First-principles data

Compound & Space group & System & Theory & Work function [eV] & experimental value \\
\hline
Ti3Pd7 & C2/m & (201) surface & r2SCAN & 4.49 & - \\
B2 Nb3 (310) surface & P4/mbm & - & PBEsol & 4.19 & B2 Nb3 (P4/mbm): work function = 3.37 eV (298 K) \\
Hf4GaP & P4/mcc & (332) surface & r²SCAN+rVV10 & 4.16 & - \\
Si10 Ta1 V2 W2 (110) surface & I4/mmm & - & r2SCAN & 4.15 & - \\
Ni2 Th1 (10$\bar{1}$2) surface & P6/mmm & spin polarization neglected & r2SCAN & 3.24 & - \\
Gd4 Li1 Pd2 Sb1 (101) surface & I4/mcm & - & r2SCAN & 2.81 & - \\
rocksalt ThGe (100) surface & - & - & r2SCAN & 3.89 & - \\
In1 La5 Se4 (310) surface & I4/m & - & r²SCAN+rVV10 & 2.88 & - \\
Co1 Ga2 Hf6 (10$\bar{1}$0) surface & P$\bar{6}$2m & spin polarization neglected & r2SCAN & 4.09 & - \\
Cr7 Nb6 (10$\bar{1}$1) surface & R$\bar{3}$m & spin polarization neglected & PBEsol & 4.01 & - \\
NaYbSe2 & R-3m & (10-14) surface & r²SCAN+rVV10 & 5.29 & - \\
Ge1 Rh5 V2 (201) surface & Pbam & - & r2SCAN & 4.84 & - \\
Hf4 N5 Sc1 (103) surface & Immm & - & r2SCAN & 2.40 & - \\
Al2 Pr1 Si2 (10$\bar{1}$1) surface & P$\bar{3}$m1 & - & PBEsol & 3.62 & - \\
Sc2Pd5Ge3 & Cmc21 & (150) surface & r2SCAN & 4.04 & - \\
Ba1 Zn11 (101) surface & I4$_1$/amd & - & r2SCAN & 3.34 & - \\
B1 Gd1 Ni4 (10$\bar{1}$1) surface & P6/mmm & - & r2SCAN & 3.67 & - \\
Cl1 Hg27 S26 (110) surface & F$\bar{4}$3m & - & r2SCAN & 4.46 & - \\
Ni4 Sc5 Si6 (123) surface & Immm & spin polarization neglected & r2SCAN & 4.09 & - \\
dinickel boride (Ni$_2$B) & I4/mcm & (111) surface plane, spin polarization neglected & r2SCAN & 4.95 & - \\
Ta1 W3 (110) surface & Immm & - & r2SCAN & 4.40 & - \\
Ba1 Pd2 Sb1 Sn1 (013) surface & P2$_1$/m & - & r2SCAN & 3.58 & - \\
Mo3 Rb1 Te3 (21$\bar{3}$0) surface & P6$_3$/m & - & r²SCAN+rVV10 & 3.58 & - \\
Co2PdNb4Te12 & C2/m & (20-1) surface, no spin & r²SCAN+rVV10 & 4.86 & - \\
copper(II) chromate (CuCrO$_4$) & Cmcm & (011) surface plane & PBEsol & 6.97 & - \\
LaPdIn2 & Cmcm & (130) surface & LDA & 3.79 & - \\
MnNi3Ge2 & P63/mmc & (10-14) surface & r2SCAN & 4.61 & - \\
RhSi & P21/c & (011) surface & r2SCAN & 5.09 & - \\
CsCl-type iron monosilicide (211) surface & - & spin polarization neglected & r2SCAN & 4.85 & - \\
Hf3 Ni5 (110) surface & Cmcm & spin polarization neglected & r2SCAN & 4.07 & - \\
Pd1 Pt2 Si1 (110) surface & Cmcm & - & r2SCAN & 4.96 & - \\
Ag4 Cd1 Tb1 (100) surface & F$\bar{4}$3m & - & r2SCAN & 4.19 & - \\